Compound  Space group  Method  Volume [A^3/atom]
ScTiVN₃  Imm2  r²SCAN  9.9
Bi₃GaSe₆  P2₁/m  r2SCAN+rVV10  29.0
Cs₂NiO₃  Cmcm  r²SCAN  22.1
MgSi5  P31m  PBEsol  19.8
LaSn₃Si₃  P3̄  r²SCAN  24.4
Cu₃NiO₄  Pmma  r2SCAN+U  10.0
Co₂CuGe₃  Cmmm  r²SCAN  14.0
SrMnO₂(SO₄)  P1̄  r2SCAN+U  11.6
CoGaTaS₅  P3m1  r2SCAN+rVV10  18.3
Sr2AlSbO5  P21  r²SCAN  15.1
Fe₂AuAs  Pnma  r2SCAN+rVV10  14.7
LaSc₂N₃  Imm2  r²SCAN  13.7